Simulation summary

1. diamond-cubic Ge, substitutional S atom, neutral: PBEsol (remark: rough, as its electronic state depends on the k-points) interatomic separation r(S-Ge) for the 4 Ge atoms closest to S 2.52 angstrom
2. gaseous Ti(NEt2), name: (diethylamido)titanium: ωB97M-V//ωB97X-D3(BJ) (remark: a ground state's spin is unsure) ΔE_relax (anion, neutral geometry → anion geometry) -0.16 eV
3. clean Mo(110), reaction Mo(CO)6 → Mo(CO)5* + CO* at a full inhibitor layer of 1,3-dimethylimidazol-2-ylidene (bound by IMe → C5H7N2* + ½ H2; 2.6 per nm²), 1.54 nm² cell: rev-vdW-DF2//r²SCAN+rVV10 (remark: not checked against measurements; an unconfirmed saddle; the inhibitors move aside, over an unknown barrier) transition-state energy relative to the separated reactants 1.18 eV, reaction barrier from the adsorbed state 1.63 eV, change in transition-state energy due to the inhibitor (inhibited − uninhibited, most favorable site on each) 5.80 eV
4. CHCHCHCC adsorbed on the Cu(111) surface: rev-vdW-DF2 q_Bader(ads) -0.94 e, adsorbate-induced work function change, one adsorbate per 0.9 nm² -0.50 eV, highest unscaled harmonic adsorbate frequency ω_max 3048 cm⁻¹
5. SiMe3(OMe) adsorbed on hydroxylated monoclinic HfO2(-111), with 2.3 terminal OH and 2.3 bridging OH per nm², coverage 0.76 per nm², reacted: split into SiC3H9 (on O) and CH3O (on Hf), 1 Si-O bond opened: rev-vdW-DF2//r²SCAN+rVV10 (remark: not checked against measurements; other products may be lower) adsorption energy of the reacted state relative to the gas-phase molecule (negative if exothermic) -1.23 eV
6. vanadium on Mo's site in free-standing monolayer MoS2 (2H) under 2% biaxial tension: r²SCAN+rVV10 (remark: such values missed their lab check) (+1/0) defect level above the top of the valence band -0.28 eV, (+1/0) defect level below the bottom of the conduction band 1.57 eV, defect level ε(+1/0) with respect to the vacuum level -6.30 eV, (0/−1) defect level above the top of the valence band 0.53 eV, (0/−1) defect level below the bottom of the conduction band 0.77 eV, defect level ε(0/-1) with respect to the vacuum level -5.49 eV
7. surface reaction Al(C2H5)2(CH3O)_ads → Al(C2H5)2_ads + CH3O_ads on Al3Ta(110), Al termination: RPBE//rev-vdW-DF2 (remark: this method puts whole depositions too far uphill) reaction energy with each species adsorbed separately 0.36 eV
8. the reaction CHC(O)CHC(C)O* + O* → CC(O)CHC(C)O* + OH* on Rh(211): rev-vdW-DF2 breaking C-H bond distance at the TS 1.36 angstrom, forming H-O bond distance at the TS 1.27 angstrom, absolute value of the transition-state imaginary frequency, frozen slab 1489 cm⁻¹, Q_ads^TS (Bader, net) -1.75 e, ΔE_ZPE‡ for the forward reaction -0.13 eV